First-principles data

Task: estimate the r²SCAN+rVV10 result for a loss peak (mostly the Si-H stretch of SiH bonded to three C; the higher in wavenumber of 2 such) in the infrared difference spectrum (after less before, reacting groups only, field normal to the surface, 20 cm-1 line width) of the step SiH4(g) → SiH3* + H* (at two bonded surface atoms (bare Si and bare C)) on otherwise hydrogen-terminated 4H-SiC(11-20) surface (1.1 nm² cell) (remark: not checked against measurements; the product may have lower forms).
Answer: IR int. loss (normalized per cell, height-matched single line) 11 km/mol

Task: estimate the r²SCAN+rVV10 result for a loss peak (mostly the O-H stretch of OH bonded to Ga) in the infrared difference spectrum (after less before, reacting groups only, field normal to the surface, 20 cm-1 line width) of the step O-H* + MoO2Cl2 → O-MoO2Cl* + HCl on GaAs(110) passivated with one OH group on every outermost Ga and one H atom on every outermost As (1.4 nm² cell) (remark: not checked against measurements; the product may have lower forms).
Answer: IR int. loss (normalized per cell, height-matched single line) 35 km/mol

Task: estimate the r²SCAN+rVV10 result for a loss peak (mostly the umbrella of CH3 bonded to Si) in the infrared difference spectrum (after less before, reacting groups only, field normal to the surface, 20 cm-1 line width) of the step O-SiMe3* + ZrCl4 → O-ZrCl3* + SiMe3Cl (earlier: SiMe3(NMe2) binds at O-H and loses NMe2 as HNMe2) on α-cristobalite SiO2(101) with 4.9 single silanols per nm² (1.6 nm² cell) (remark: not checked against measurements; the product may have lower forms).
Answer: IR int. loss (normalized per cell, height-matched single line) 15 km/mol

Q: What does r²SCAN+rVV10 give for a loss peak (mostly the O-H stretch of hydrogen-bonded OH bonded to two Hf) in the infrared difference spectrum (after less before, reacting groups only, field normal to the surface, 20 cm-1 line width) of the step O-H* + MoOCl4 → O-MoOCl3* + HCl on hydroxylated monoclinic HfO2(-111), with 2.3 terminal OH and 2.3 bridging OH per nm² (1.3 nm² cell) (remark: not checked against measurements; other bonds also changed, which the equation doesn't show; the product may have lower forms)?
A: The IR int. loss (normalized per cell, height-matched single line) is 75 km/mol.

Task: estimate the r²SCAN+rVV10 result for a loss peak (mostly the antisymmetric C-H stretch of CH3 bonded to C) in the infrared difference spectrum (after less before, reacting groups only, field normal to the surface, 20 cm-1 line width) of the step N-Hf(NH2)(NEtMe)2* + NH3 → N-Hf(NH2)2(NEtMe)* + HNEtMe (earlier: Hf(NEtMe)4 binds at N-H and loses NEtMe as HNEtMe, then NH3 replaces the grafted group's NEtMe with NH2, releasing HNEtMe) on β-Si3N4(0001) surface terminated with 6.0 NH2 and 6.0 NH per nm² (1.5 nm² cell) (remark: not checked against measurements; the product may have lower forms).
Answer: IR int. loss (normalized per cell, height-matched single line) 22 km/mol

Task: estimate the r²SCAN+rVV10 result for a loss peak (mostly the Si-H stretch of SiH bonded to four Mo) in the infrared difference spectrum (after less before, reacting groups only, field normal to the surface, 20 cm-1 line width) of the step SiH2* → SiH* + H* (earlier: SiH4 dissociates at its bond to H, then the fragment gives H to the face) on bare Mo(110) (1.1 nm² cell) (remark: not checked against measurements; the product may have lower forms).
Answer: IR int. loss (normalized per cell, height-matched single line) 33 km/mol